Compound, Functional, Temperature of the DLTS peak [K]
carbon in Al₁Ga₃₅N₃₆, "HSE06 level and multiphonon plus radiative capture, with detailed balance", 435
carbon in Ga₃₀In₆N₃₆, "HSE06 level and multiphonon plus radiative capture, with detailed balance", 518